DFT results

A Ga atom (bonded to 5 O; 3.33 Å from the defect) at an O vacancy holding two H (charge +2; as one H on metal and a hydroxyl; the missing O was bonded to 1 In, 1 Ga and 1 Zn; nearest metals Zn at 1.9 Å, Ga at 2.0 Å, In at 2.5 Å, Ga at 2.7 Å and Ga at 3.1 Å) in glassy InGaZnO4 was studied in LAK on r2SCAN geometries (remark: such values missed their lab check; a learned potential made the glass), where its ⁷¹Ga quadrupole coupling constant (C_Q) equals -11.6 MHz.
Within PBE0-D3(BJ), the gas-phase reaction CrCp2 + HF → CrCpF + CpH (remark: not checked against measurements; a ground state's spin is unsure; the products need a change of spin; the barrier from the reactants' complex may be much higher) is found to have an enthalpy of activation at 298 K (one step, relative to separated reactants) of 89.7 kJ/mol and an entropy change from separated reactants to the transition state of one step (298 K, 1 bar) of -142 J/(mol K).
Within r2SCAN+rVV10//rev-vdW-DF2, solid C8H18Cl4Si2 (SMILES CC(C)(C)[Si](Cl)(Cl)[Si](Cl)(Cl)C(C)(C)C) (molecular crystal, space group P-1, 1 formula unit per primitive cell) (remark: the same calculation in rev-vdW-DF2 missed its lab check on differences between like compounds) is found to have a static-lattice sublimation energy of 98.2 kJ/mol and a heat of sublimation at 298 K of 93.9 kJ/mol.
Within harmonic transition-state theory on optB88-vdW//rev-vdW-DF2, the reaction RhCl3* + Si* → RhCl2* + SiCl* on Si-terminated MnP-type RhSi(011) (axes b < a < c) (remark: the same calculation in rev-vdW-DF2 missed its lab check on barriers; the saddle has no imaginary mode on a rigid slab; the barrier may be too low, as DFT didn't follow the whole path) is found to have a 200 °C forward rate constant per site at unit coverages, log10(k/s⁻¹) of 10.2, a 300 °C forward rate constant per site at unit coverages, log10(k/s⁻¹) of 10.6, a 400 °C forward rate constant per site at unit coverages, log10(k/s⁻¹) of 10.9 and a log10(k_rev/s⁻¹) at 300 °C, per site at unit coverages of 6.4.
P in place of one Ni atom in the top plane of the ferromagnetic Ni(100) surface was studied in rev-vdW-DF2 (remark: this method missed its lab check on pure metals), where its formation energy of substitutional P on the Ni site relative to PH3(g) − 3/2 H2(g) and ferromagnetic Ni(s) equals -2.20 eV and its E_seg (vs. equivalent site 5.2 Å deep, negative when this site is preferred) equals -0.89 eV.
Within RPBE//rev-vdW-DF2, MoCl* + H* → Mo* + HCl* on Mo(111) (remark: freeing the products takes more than this barrier; the saddle is mainly another motion than the bond's breaking; a reactant or product has no intact minimum) is found to have a barrier height from the separately adsorbed reactants of 2.49 eV.
Within DFT (r2SCAN), H_O (one H on an O site) in amorphous In-Ga-Zn oxide with In:Ga:Zn = 1:3:6 (charge +1, with H bonded to Zn at 1.69 Å, Zn at 1.69 Å, and 2.63 Å from the nearest O) (remark: a learned potential made the glass; this method's wavenumbers just missed their lab check) is found to have a harmonic ν_max of H of 1512 cm^-1 and a net charge on H by Bader partitioning of -0.44 e.
Within transition-state theory on ωB97M(2)//PBE0-D3(BJ), the gas-phase reaction AsH2(OSiMe3) → AsH + SiMe3(OH) (remark: not checked against measurements; the products need a change of spin) is found to have a log10 of the high-pressure-limit rate constant in s⁻¹ at 200 °C of -10.9, a log10 of the high-pressure-limit rate constant in s⁻¹ at 300 °C of -6.7 and a log10 of the high-pressure-limit rate constant in s⁻¹ at 400 °C of -3.7.
the gas-phase dissociative electron attachment e⁻ + TiMe2 → TiMe + CH3⁻ was studied in PBE0-D3(BJ)//ωB97X-D3(BJ) (remark: not checked against measurements), where its 0 K thermochemical limit for the reaction equals 2.67 eV.
the gas-phase dissociation TiOBr⁻ → TiBr + O⁻ was studied in ωB97M-V//ωB97X-D3(BJ) (remark: not checked against measurements; unsure, as CCSD(T) disagrees), where its reaction energy for dissociation at 0 K equals 6.91 eV.
Within HSE06-D3//r2SCAN+rVV10, O3 adsorbed on bare Cu2O(111) (coverage 0.81 per nm², intact) (remark: the gap nearly closes, so it's sensitive to the cell and method; distant slab atoms move, so it may depend on the cell's size; the surface is metastable, as it has a lower form) is found to have a binding energy to the surface (negative if bound) of -1.27 eV.
Within RPBE, an individual Re atom on the (211) surface of W (remark: the same calculation in r2SCAN+rVV10 missed its lab check on metal adatoms) is found to have an Ead, free-atom reference (negative for exothermic adsorption) of -6.386 eV.
An O atom (bonded to 3 In and 1 Zn at 1.89 to 2.19 Å) in amorphous In-Ga-Zn oxide (In:Ga:Zn = 2:1:1) (defect-free, quenched sample 7) was studied in r2SCAN with semicore states (remark: such values missed their lab check; a learned potential made the glass), where its ¹⁷O C_Q equals 1.55 MHz.
N on O's site in amorphous In-Ga-Zn oxide (In:Ga:Zn = 2:2:1) (at an O site originally bonded to In at 2.04 Å, In at 2.06 Å, In at 2.07 Å) was studied in DFT (r2SCAN) (remark: a learned potential made the glass; not checked against measurements, and a related check on crystals missed; one site in one model), where its (-/+) transition level above the valence band equals 0.37 eV.
Within CCSD(T)//ωB97X-D3(BJ), the gas-phase dissociative ionization e⁻ + Hf(NEt2) → Hf⁺ + NEt2 + 2 e⁻ (remark: not checked against measurements; an atom's spin-orbit lowering may be too small) is found to have a 0 K thermochemical limit for the reaction of 10.42 eV.
The reaction HfCp2Cl2 → Hf(C5H5)2Cl* + Cl* (HfCp2Cl2 = dichlorobis(cyclopentadienyl)hafnium) on bare Cu(111) (0.88 nm² cell, gas at 10 Pa) was studied in transition-state theory on rev-vdW-DF2//r2SCAN+rVV10 (remark: this method missed its lab check on sticking probabilities; the product can fall back, so it assumes a further step that takes 1 s), where its log10 of the net rate per site in s⁻¹ at 150 °C, ignoring competing reactions equals -9.5, its log10 of the net rate per site in s⁻¹ at 250 °C, ignoring competing reactions equals -10.2, its log10 of the net rate per site in s⁻¹ at 350 °C, ignoring competing reactions equals -10.7 and its log10 of the net rate per site in s⁻¹ at 450 °C, ignoring competing reactions equals -11.0.
Within ωB97M-V//ωB97X-D3(BJ), gaseous ReH4 (name: rhenium tetrahydride) is found to have a proportion of Re 5d character in the extra electron's orbital in the optimised anion structure of 50 %, a proportion of H 1s character in the extra electron's orbital in the optimised anion structure of 45 %, a weight of the relaxed anion's excess-electron orbital outside the span of the occupied free-atom shells of 5 % and an rms radius of the added electron's orbital at the anion equilibrium geometry of 1.7 Å.
gaseous WSF (name: fluorosulfidotungsten) was studied in ωB97X-D3(BJ), where its q_Hirshfeld(W) equals 0.48 e, its q_Hirshfeld(S) equals -0.24 e, its q_Hirshfeld(F) equals -0.24 e, its integrated spin density on the W atom (Hirshfeld partitioning) equals 3.05, its integrated spin density on the S atom (Hirshfeld partitioning) equals -0.09 and its integrated spin density on the F atom (Hirshfeld partitioning) equals 0.04.
The reaction O-H* + Hf(NMe2)4 → O-Hf(NMe2)3* + HNMe2 (Hf(NMe2)4 = tetrakis(dimethylamido)hafnium) at a full inhibitor layer of acetylacetone (enol) (bound by Hacac + OH* → C5H7O2* + H2O; 3.3 per nm²), less one molecule per cell, on non-crystalline HfO2 with 6.7 surface OH groups per square nanometer (1.19 nm² cell) was studied in r2SCAN+rVV10 (remark: not checked against measurements; a surface atom is drawn up, over an unknown barrier; an unconfirmed saddle; one patch of a glass that a learned potential made), where its energy of the transition state with respect to the separated reactants equals 0.69 eV, its barrier height measured from the adsorbed state equals 1.45 eV and its shift of the transition-state energy by the inhibitor, inhibited less uninhibited surface, each at its best site equals 2.74 eV.
Within r2SCAN+rVV10, one Ni atom on free-standing pristine monolayer GaS (remark: not checked against measurements) is found to have a trans-sheet penetration energy barrier measured from the deepest adsorption or binding site of 1.78 eV.
F_C–O_i in 4H-silicon carbide (4H polytype, charge 0, spin 1/2, on the quasi-cubic site of C, about Cs symmetry, nucleus: Si with 4 C at 1.88 to 1.92 Å, 2.85 Å from the atom with the most spin, mean of 2 alike) was studied in hybrid DFT (HSE06) (remark: probably depends on the cell's size), where its atomic spin population (Voronoi partitioning) equals 0.047 electrons, its l = 0 projected spin population in the atom's PAW sphere equals 0.003 electrons, its atomic p spin population ρp (PAW sphere) equals 0.008 electrons and its d-orbital spin population in the atom's PAW sphere equals 0.007 electrons.
Within hybrid DFT (HSE06), the point defect W_i in zincblende gallium(III) phosphide (remark: a lower state may be missing; this method missed its lab check) is found to have a highest stable charge state of 2 e and a lowest charge state that is stable of 0.00 e.
Within r2SCAN on rescaled PBEsol geometries, a free-standing [111] nanowire (d = 1.25 nm) of cubic platinum (Pt) (space group #225) (55 atoms per repeat) (remark: not checked against measurements) is found to have a per-atom excess energy E_exc vs. bulk (0 K) of 0.634 eV atom⁻¹ and an effective surface energy γ_eff at 0 K (excess energy per nominal area) of 2.08 J/m^2.
Within r2SCAN+rVV10, the reaction O-H* + Hf(NO3)4 → O-Hf(NO3)3* + HNO3 on amorphous SiO2 with 4.1 OH per nm² (1.45 nm² cell) (remark: one patch of a glass that a learned potential made; the slab has a lower form) is found to have a Hf-O distance of the bond formed in the reaction, in the product geometry of 1.92 Å.
gaseous HfH (name: hafnium monohydride) was studied in ωB97X-D3(BJ), where its zero-point energy equals 0.104 eV and its harmonic vibrational frequency equals 1672 cm^-1.
Within optB88-vdW//rev-vdW-DF2, the SiI2 adsorbate on the Si termination of hexagonal MoSi2(10-11) (remark: the same calculation in rev-vdW-DF2 missed its lab check on binding energies; the surface itself rearranges) is found to have a Gibbs free energy change on adsorption (harmonic) at 200 °C and 10 Pa of -1.27 eV, a Gibbs free energy change on adsorption (harmonic) at 300 °C and 10 Pa of -0.99 eV and a Gibbs free energy change on adsorption (harmonic) at 400 °C and 10 Pa of -0.72 eV.
A C atom (in C5H13AlO; bonded to 3 H and Al; one of 2 alike) of reacted AlMe2(OiPr) (turned into C5H13AlFO (with F from the slab, on Si)) on F-covered Si(100)-p(2×1) with all dimers doubly occupied (one F per dimer Si) (coverage 0.85 per nm²) was studied in PBEsol ΔSCF on r2SCAN+rVV10 geometries (remark: its lab check passed, but had no case like this; other products may be lower), where its C 1s binding energy (referenced to the vacuum level of the adsorbate-free surface, calibrated to one measured line) equals 288.91 eV.
A Cl atom (in Cl2Ga; bonded to Ga) of reacted GaCl3 (split into Cl2Ga (on Al and Ni) and Cl (on Al and Ni)) on bare NiAl(110) surface (coverage 1.08 per nm²) was studied in r2SCAN on r2SCAN+rVV10 geometries (remark: other products may be lower), where its Bader effective charge of chlorine in the ground state equals -0.56 e, its QTAIM charge of Cl in the presence of the core hole, including the hole's charge equals 0.05 e and its increase in the adsorbate's Bader electron population with the core hole (an overestimate of the charge transfer) equals 0.70.
Within RPBE//r2SCAN+rVV10, the reaction 1/2 F2(g) → F(surface) on F-adsorbed TiN(100) (θ = 8.4 F/nm², initially adsorbate-free surface) (0.71 nm² cell) (remark: not checked against measurements) is found to have a mean energy of reaction for building up this coverage from zero of -3.83 eV and a coverage-averaged reaction energy, 5.6 nm⁻² → this coverage of -3.47 eV.
Within RPBE//rev-vdW-DF2, the dissociation step cyclo[CH2CH2CHCHCH]_ads → CpH_ads + H_ads on the Al3Ti(110) slab terminated by Al (remark: not checked against measurements) is found to have a reaction energy for separately adsorbed reactants and products of 0.51 eV.
a Si dangling bond with mixed back-bonding (two C, one N) near nitrided-SiO2-covered 4H-SiC(11-20) (0.6 Å into the 4H-SiC from interface 1, total charge 0, reaction: Si• + H2O → Si-OH + H) was studied in DFT (r2SCAN) (remark: one path at one site in one model; an end point may not be fully relaxed; not checked against measurements), where its initial-state energy on the reaction path, measured from the bare neutral dangling bond and isolated H2O equals 0.02 eV.
the gas-phase reaction Hf(iPr)4 → Hf(iPr)3 + iPr was studied in a collision-limit estimate on r2SCAN-D4//PBE0-D3(BJ) (remark: not checked against measurements), where its maximum possible log10 k∞ at 200 °C, k∞ in s⁻¹ equals -9.6, its maximum possible log10 k∞ at 300 °C, k∞ in s⁻¹ equals -4.4 and its maximum possible log10 k∞ at 400 °C, k∞ in s⁻¹ equals -0.7.